Computed values

HBiSe2O6 (space group Cmc21), isolated sheet, 1-layer; rVV10; geometric thickness (center to center of the outermost atoms): 5.849 Å; unit-cell edge length a: 5.785 Å; length of lattice vector b: 6.824 Å